First-principles data

crystal	space group	case	method	remark	result	expt.
Ti5Se4	I4/m	-	r²SCAN	-	lattice parameter a 9.680 angstrom; c lattice constant 3.496 angstrom	-
A15 trimolybdenum silicide	-	Ni dopant on a Mo site (NiMo), 1 in every 24 substituted	r²SCAN	-	electronic density of states near the Fermi level (within about 0.4 eV) 0.518 states/eV per atom	-
PtY₄Se₂S	P2/m	neutral Pt-site vacancy (VPt), calculated in a cell of 32 atoms	HSE	-	electronic density of states near the Fermi level (within about 0.4 eV) 0.450 states/eV per atom	-
LiAg3Cl4	I-42m	(100) surface, 5.8 Å film	HSE	-	electron affinity 4.0 eV	-
GaAs (gallium arsenide)	P4₂/mnm	-	GGA-PBEsol	-	K_0 65 GPa	GaAs (zincblende, F-43m): bulk modulus = 75.3 GPa
Al₄As₃P	Pm3̄m	-	LDA	doubtful	electronic density of states near the Fermi level (within about 0.4 eV) 0.372 states/eV per atom	-
Zn₂WTi₃	P4/mmm	Au dopant on a Zn site (AuZn), 1 in every 8 substituted	PET-MAD-S 1.6 (machine-learned potential)	-	substitution energy E_sub -0.4 eV	-
SnLi₂K₂Te₄(110) surface	Fmm2	4.3 Å thick film	HSE	-	calculated E_g 2.3 eV	-